Simulation summary

## amorphous Ta0.8Tb0.2O2.3 on 4H-SiC
dielectric-dependent PBE0 results
remark: a learned potential made the glass; 4f levels left out
calculated electronic band gap of the insulating layer: 5.810 eV